First-principles data

Crystal	Functional	Remark	Added stack thickness Δt [Å]	Energy per cation with respect to the bulk crystalline oxide [eV]
amorphous SiO2/HfO2 with an oxide layer of 75% Cs and 25% B	r2SCAN	a learned potential made the glass	3.53	-1.52